First-principles data

DFT-r2SCAN gives Pt2Si3(10-10) surface [P63/mmc, no. 194] (slab thickness = 6.8 Å) an avg. NN distance rNN of 2.378 Å, a slab thickness d between the centres of the outermost atoms of 5.491 Å and a minimum interatomic distance of 2.274 Å.
DFT-HSE06 predicts that a (10-10) film of MgCd2S3 (about 10 Å thick ({211} on the underlying cubic axes), with Mn for the outermost Cd) has a largest single-site spin moment (m_max) of 4.400 μB.
HISS gives ordered Co2VSi1.5Ge0.5 [Amm2, no. 38] (remark: doubtful: the cells may be in different spin or electronic states, so their differences needn't come from the stated change) a total magnetic moment per atom of 0.8 μB/atom.
TASK gives Sn3Ge3STe5 [P1, no. 1] a calculated maximum bandgap in the neighbourhood of the Fermi energy of 0.475 eV and a calculated E_gap (HOMO-LUMO) of 0.475 eV.